DFT results

* Co1 Mg1 O2 (R-3m, #166): PW91 total DOS at the Fermi energy 0.680 states/eV per atom, ⟨vF⟩ 1.354 10⁵ m/s, spin polarization around the Fermi energy -100 %, maximum spin magnetic moment on a single atom 2.540 μ_B
* Ag1 La1 O2 (P-6m2, #187), under biaxial strain of -4.5% in the (0001) plane: GGA-PBE total DOS at the Fermi energy 0.017 states/eV per atom, energy difference ΔE with respect to the unstrained lattice 37.84 meV per atom, direction-averaged in-plane stress σip (positive for tension) -8.178 GPa